Computed values

Task: estimate the PBEsol result for LaNiRhSn2 (P4/nmm) (-4.5% biaxial strain in the (001) plane).
Answer: strain energy per atom 40.11 meV atom⁻¹ and average in-plane stress (σxx + σyy)/2 (tensile > 0) -6.690 GPa

Q: What does r²SCAN+D3(BJ) give for monoclinic InGa2Se4 (Pm, #6)?
A: The mean first-shell distance at the Se site is 2.678 angstrom.

Task: estimate the PBEsol result for orthorhombic Li6TaBiO8 (Fmm2, #42) (-2% uniaxial strain parallel to [010]).
Answer: volume per atom 9.6 Å3/atom

Task: estimate the PBEsol result for tetragonal Y2FeO4 (I4/mmm, #139) (at 2 GPa).
Answer: magnetic moment per atom 0.36 μB per atom